First-principles data

[DFT (r2SCAN)] an extra Rh atom in phosphosilicate glass with one P to eight Si, Fermi level at mid-gap (remark: not checked against measurements; the glass is a bond-switching model): minimum-energy charge state q = 0.00 e
[G0W0@ωB97X-D3(BJ)//ωB97X-D3(BJ)] gaseous ZrH3(SH), name: trihydrido(sulfanyl)zirconium (remark: not checked against measurements): binding energy of occupied level 7 counted down from the HOMO, degenerate levels counted once = 37.9 eV
[hybrid DFT (HSE06)] 4H-CSi, N-Be pair (N(C)–Be(Si)), 4H polytype, charge 0, spin 1/2, on the hexagonal site of C and the hexagonal site of Si, about Cs symmetry, nucleus: Si with 4 C at 1.86 to 1.91 Å, 1.86 Å from the atom with the most spin, mean of 2 alike (remark: the isotropic part lacks core polarization): smallest-magnitude principal value of the ²⁹Si hyperfine tensor = 23.0 MHz, ²⁹Si hyperfine parameter A2 (principal values ordered by magnitude) = 25.9 MHz, ²⁹Si HF tensor principal value Aii (largest in magnitude) = 27.6 MHz
[DFT (r2SCAN)] Ta at the coincidence interface of Rh(111) with Ta-terminated WC-type TaN(0001), most energetically favourable site, 1 impurity atom per 1.00 nm², cell matching 16:13, misorientation 13.9°, strain on TaN 1.5%/1.5% (remark: an idealized interface, with no sites tried inside the TaN): closest Ta-Rh separation at the solute atom = 2.66 Å, Bader charge on the Ta solute atom = 1.59 e, local magnetic moment of the Ta solute from Hirshfeld analysis = 0.00 μ_B, Voronoi polyhedral volume of the Ta solute atom = 13.9 Å³
[hybrid DFT (HSE06)] monoclinic HfO2 (space group P2_1/c, monoclinic), Zr-N pair (Zr(Hf)–N(O)), charge +2, spin 1/2, on the O site with 3 Hf at a mean 2.08 Å, about C1 symmetry, nucleus: Zr with 6 O at 2.04 to 2.28 Å and 1 N at 2.15 Å, part of the defect, 2.15 Å from the atom with the most spin: quadrupole interaction constant eQV_zz/h for zirconium-91 = 44.7 MHz, electric field gradient asymmetry parameter = 0.70, integrated spin magnetization in the atom's Voronoi volume = -0.006 electrons, net s-electron spin within the atom's projector augmented-wave sphere = -0.002 electrons, d-orbital spin population in the atom's PAW sphere = -0.008 electrons
[hybrid DFT (HSE06)] α-Al2O3, Mg-Ga pair (Mg(Al)–Ga(Al)), charge +1, spin 1, about C1 symmetry, nucleus: O with 4 Al at 1.88 to 2.05 Å, 7.2 Å from the atom with the most spin: smallest-magnitude principal value of the ¹⁷O hyperfine tensor = 3.89 MHz, intermediate-magnitude principal value of the ¹⁷O hyperfine tensor = 3.91 MHz, ¹⁷O A-tensor eigenvalue of largest magnitude = -42.4 MHz, core spin-polarisation contribution to A_iso(¹⁷O) = 12.9 MHz
[DD-r2SCAN] indium gallium zinc oxide InGaZnO4 (space group P2/m, monoclinic), O-O pair (O(i)–O(i)), cation-ordered structure, total magnetic moment 0 μB for q = +2 and 1 μB for q = +1, metastable configuration at q = +2 (remark: a lower electronic state was found; one charge is never the lowest (negative U); the pair isn't bound at some charges; one vibration describes it poorly; from an extrapolated curve; such barriers missed their lab check, and real ones can be far lower): classical electron capture barrier at charge +2 from the configuration coordinate diagram = 0.05 eV
[DFT (r2SCAN)] In-Ga-O in the amorphous phase (In:Ga at. ratio 3:1), O atom (bonded to 4 In; 2.94 Å from the defect) at an O vacancy (charge 0; the missing O was bonded to 4 In; nearest metals In at 1.7 Å, In at 2.2 Å, In at 2.4 Å, In at 2.8 Å and In at 3.3 Å) (remark: not checked against measurements; a learned potential made the glass; it may ionize in a larger cell; with the core hole its sign may differ): O 1s BE shift (initial state only) vs. mean O BE of the defect-free film = 0.17 eV, defect-induced initial-state shift in the O 1s binding energy of the same atom = -0.07 eV
[r2SCAN+rVV10 on rescaled rev-vdW-DF2 geometries] O migration toward the interior of CoSi at its Co/Si-terminated (100) facet, 10.3 O/nm² adlayer (8/cell), weakest-bound atom, subsurface ≤ 2.15 Å deep → 2.15–4.3 Å deep, most stable site of each range, rest on the surface (remark: not checked against measurements; the slab may have a lower magnetic state; not the effective barrier, as the route passes a lower minimum that would trap the atom): energy of the saddle point relative to the starting site, without zero-point energy = 2.73 eV
[DFT (LDA)] perovskite CaTiO3:Bi,Na (1 Bi_Ca + 1 Na_Ca per 8 f.u.), lowest in energy of the configurations tested, no applied stress, space group Pm, referred to pseudocubic axes a ≤ b ≤ c (remark: not checked against measurements): a-axis length = 3.768 Å, lattice parameter b = 3.776 Å, lattice constant c = 3.787 Å, volume per formula unit = 53.87 Å³
[HSE06 on r2SCAN geometries] In-Ga-O in the amorphous phase (In:Ga at. ratio 1:1), O atom (of a hydroxyl; neighbours Ga at 2.15 Å (which has 5 O), In at 2.16 Å (5 O), In at 2.35 Å (6 O); H at 0.979 Å; 0.98 Å from the defect) at interstitial H (charge +1; as a hydroxyl; nearest metals Ga at 2.5 Å, In at 2.6 Å, In at 2.9 Å, Ga at 3.1 Å and Ga at 3.2 Å) (remark: such values missed their lab check; a learned potential made the glass): C_Q (e²qQ/h) of ¹⁷O = -5.93 MHz, quadrupolar asymmetry parameter ηQ = 0.82
[RPBE on rescaled r2SCAN geometries] Cu2Al3 intermetallic (space group P-3m1, trigonal), freestanding 2.91 nm thick membrane with (10-10) surface orientation, made, 25-layer slab, Al-terminated on both sides (remark: this method missed its lab check on elements' work functions): Φ = 4.30 eV
[G0W0 from r2SCAN + r2SCAN+rVV10 relaxation energies] Mg3CdTe4 (space group P-43m), Hf on Cd's site, an ordered alloy (remark: spin-orbit coupling matters here, and is left out; less sure for a partly filled d or f shell; the host's gap may be too narrow; not converged with the cell's size; not checked against measurements): (2+/+) thermodynamic transition level above the valence band edge = 1.88 eV
[hybrid DFT (HSE06)] gallium aluminum phosphide Ga3AlP4 (space group P-43m, cubic), Fe at an interstitial site, atomically ordered alloy: nearest-neighbour Fe–P distance, charge state +2 = 2.39 Å, nearest-neighbour Fe–P distance, charge state +1 = 2.38 Å, nearest-neighbour Fe–Ga distance, charge state 0 = 2.44 Å
[DFT (r2SCAN)] one Cl atom replacing one O atom in amorphous Ga-Zn oxide (Ga:Zn atomic ratio 5:1), on a threefold-coordinated O site with Ga neighbors at 1.85, 1.85 and 1.89 Å in the pristine host (remark: a learned potential made the glass; not checked against measurements; one site in one model; a lower form of another sort isn't counted): O-vacancy filling reaction energy vs. ½Cl2 (q_empty = 0, q_filled = +1, EF at CBM, favorable below zero) = -0.59 eV, O-vacancy filling reaction energy vs. ½Cl2 (q_empty = +2, q_filled = +1, EF at CBM, favorable below zero) = -0.44 eV
[optB88-vdW//rev-vdW-DF2] an adlayer of AlCl on Al-terminated Ni2Al3(10-11), 1.21 nm² cell (remark: not checked against measurements): average binding energy per adsorbate at 0.8 per nm², with negative meaning bound = -2.19 eV, average binding energy per adsorbate at 5.8 per nm², with negative meaning bound = -2.03 eV, average binding energy per adsorbate at 8.3 per nm², with negative meaning bound = -1.92 eV, average binding energy per adsorbate at 9.9 per nm², with negative meaning bound = -1.79 eV
[HSE06-D3//r2SCAN+rVV10] Zr(NMe2)4 adsorbed on β-Si3N4(0001) with 6.0 OH and 6.0 NH per nm², molecular adsorption, coverage 0.67 nm⁻² (remark: not checked against measurements; the surface is metastable, as it has a lower form; at best metastable, as a reacted form is lower in r2SCAN+rVV10): adsorption energy (negative if bound) = -1.09 eV
[RPBE] GeTe (space group R3m, rhombohedral), polar rhombohedral structure, shear on the (01-1-1) plane along [10-11], other stress components relaxed (remark: not checked against measurements; the functionals may not fail in the same way; the crystal gives way abruptly): γ_eng at τ_peak = 4.8 %
[harmonic transition-state theory on optB88-vdW//rev-vdW-DF2] Al(C5H5)Cl2* → AlCl2* + C5H5* over Al/Ru-terminated RuAl(110) (remark: the same calculation in rev-vdW-DF2 missed its lab check on barriers): log10 γ at 300 °C, γ = reaction probability per gas-surface collision = 0.0
[r2SCAN on PBEsol geometries] Mo (space group Im-3m, cubic), randomly distributed substitutional Ta on Mo sites, 6.0 defects per 100 lattice sites: g(EF), electronic density of states per atom at the Fermi level = 0.48 states/(eV atom)
[DFT (r2SCAN)] In-Zn-O in the amorphous phase (In:Zn at. ratio 1:5), O atom (bonded to 1 In and 3 Zn; 2.96 Å from the defect) at an O vacancy holding one H (charge -1; as H on metal; the missing O was bonded to 2 In and 2 Zn; nearest metals Zn at 1.8 Å, Zn at 2.0 Å, In at 2.3 Å, In at 2.7 Å and Zn at 3.4 Å) (remark: such values missed their lab check; a learned potential made the glass; it may ionize in a larger cell; metals trap two of the electrons, and in HSE06 such forms are almost never as stable as charge +1): C_Q (e²qQ/h) of ¹⁷O = -3.11 MHz, quadrupolar asymmetry parameter ηQ = 0.69
[r2SCAN on HSE06 geometries] magnesium oxide MgO (space group Fm-3m, cubic), vacancy-Sc pair (V(Mg)–Sc(Mg)), charge 0, spin 1/2, about Cs symmetry, nucleus: O with 6 Mg at 2.08 to 2.14 Å, 2.93 Å from the atom with the most spin (remark: HSE06, which gave the structure, may spread the hole too far; in a test radical the isotropic part was over 25% off the all-electron value): ¹⁷O A_iso = -4.38 MHz, A_dip(¹⁷O) (A∥ = A_iso + 2A_dip) = -6.57 MHz
[hybrid DFT (HSE06)] defect complex of N_O and H near the interface of amorphous Al2O3 on amorphous In3GaZn2O8, in the amorphous In3GaZn2O8, 0.1 Å away from interface 1 (remark: one site in one model; includes a wider rearrangement of the stack; an unsure charge correction; its depth differs with its charge; the passivant doesn't stay bonded at the defect; not checked against measurements): binding energy of H relative to a free H atom (positive if bound), charge state +4 before and after binding = 2.86 eV, binding energy of H relative to a free H atom (positive if bound), charge state +3 before and after binding = 1.97 eV
[HSE06 on r2SCAN+rVV10 geometries] P21/c monoclinic phase of ZrO2 with Y dopants on 6.25% of cation sites and Nb co-dopants on 6.25%, in-plane lattice fixed to the polar phase's (001) plane at +2% biaxial strain, most stable orientation of this phase, one Zr28Y2Nb2O64 special quasirandom structure (remark: not checked against measurements): energy relative to the polar orthorhombic Pca2_1 film = -90.4 meV per formula unit
[DFT (r2SCAN)] added Ir atom in a-SiCN:H (H content 21 at.%), in the +3 charge state, mean over the most stable site of each cell (remark: this method missed its lab check; the glass is a bond-switching model; the guest binds to a flaw of the glass in some cells): first-neighbour distance of the Ir atom = 1.60 Å
[rev-vdW-DF2] N(CH3)2(ads) → CH3NCH2(ads) + H(ads) on NbSi2(10-12) (Si termination, Si precoverage 13.7 nm⁻²), in-plane cell area 1.53 nm² (remark: this method missed its lab check on clean surfaces' barriers; the surface itself rearranges; the layer rearranges into a lower form than its reference; the layer has a lower arrangement that the search missed): activation energy of the reverse reaction from the separately adsorbed products = 1.30 eV
[RPBE on rescaled r2SCAN geometries] excess carbon atom in a-Ti35Al15N50, not ZPE-corrected, mean across cells (remark: not checked against measurements; a most stable site has a host atom moved to another place, and a lower one may have been missed; a site's energy may be too low, if the glass itself settled; the glass itself settled at a site, which makes this unsure; a learned potential made the glass): per-atom solution energy at the ground-state site, relative to diamond = -0.39 eV
[r2SCAN with half a core hole] Ga-Zn-O in the amorphous phase (Ga:Zn at. ratio 1:1), O atom (neighbours Ga at 1.83 Å (which has 4 O), Ga at 1.83 Å (4 O), Zn at 2.05 Å (5 O)), sample 1, generated by quenching, no defect introduced, smeared by 1 eV, energy axis anchored to the peak position measured for ZnO (remark: not checked against measurements; a learned potential made the glass): O K-edge XAS peak cross-section (1st of 3 peaks) = 1.26 Mb, σ_peak (O K-edge, 2nd of 3 peaks) = 1.10 Mb, σ_abs at the 3rd of 3 O K-edge peaks = 0.71 Mb
[r2SCAN ΔSCF on r2SCAN+rVV10 geometries] non-crystalline SiO2 carrying 4.1 OH per nm² of surface, C atom (in a molecule with no bond to the surface; bonded to 2 H, N and C) of intact adsorbed HNEtMe, surface concentration Γ = 0.69 nm⁻² (remark: its lab check passed, but had no case like this; one small patch, and a learned potential made the glass; the surface is metastable, as it has a lower form; at best metastable, as a reacted form is lower): C 1s binding energy (referenced to the vacuum level of the adsorbate-free surface, calibrated to one measured line) = 291.45 eV
[DD-RSH-CAM] rutile O2Sn (space group P4_2/mnm, tetragonal), Se-on-O substitution (remark: an unsure finite-size correction; the host's gap may be too wide): (6+/4+) thermodynamic transition level below the conduction band edge = 2.34 eV
[r2SCAN+rVV10] Pca2₁ HfO2 with 12.5% Y on cation sites and compensating vacancies on 3.12% of O sites, dopants filling adjacent cation planes perpendicular to the b axis in turn, Hf28Y4O62 supercell, zero stress (remark: not checked against measurements): ε∞ (mean) = 4.60
[ωB97M-V/C-PCM//B3LYP-D4] H3PO4 attack on an Al(OH)2(H2O)-NHAl(OH)2(H2O) cluster representing AlN with Al–N bond rupture in aqueous medium, 3 extra explicit H2O, [etchant] = 1 M, incoming ligand coordinates to the metal first (remark: this method missed its lab check; includes the metal's uptake of water; the metal may hold too few waters; forms with a further bridge, which can be much lower, were left out): ΔG of the reactant complex vs. separated reactants (25 °C) = -32.2 kJ/mol, Gibbs free energy of the first transition state (Al-O bond formation) relative to the separated reactants at 25 °C = -23.4 kJ/mol, Gibbs free energy of the intermediate (bond intact, new non-water ligand on the metal) relative to the separated reactants at 25 °C = -74.5 kJ/mol, Gibbs energy ΔG of the post-reactive complex relative to the reactants at infinite separation (25 °C) = -120.5 kJ/mol